Computed values

Calculations on O$_3$ on clean Ag(111) (coverage 0.87 per nm², intact) with rev-vdW-DF2 yield a shortest bond from adsorbate O to surface Ag of 2.23 angstrom.